We ran binary-encounter-Bethe (BEB) theory on Hartree-Fock orbitals with an ωB97M-V threshold on gaseous MgF(OH) (name: fluoro(hydroxo)magnesium) (remark: not checked against measurements) and found that its total cross section for ionization by electron impact at 12 eV is 0.0912 Å², its total cross section for ionization by electron impact at 15 eV is 0.518 Å², its total cross section for ionization by electron impact at 20 eV is 1.56 Å², its total cross section for ionization by electron impact at 30 eV is 3.18 Å², its total cross section for ionization by electron impact at 50 eV is 4.66 Å² and its total cross section for ionization by electron impact at 70 eV is 5.16 Å².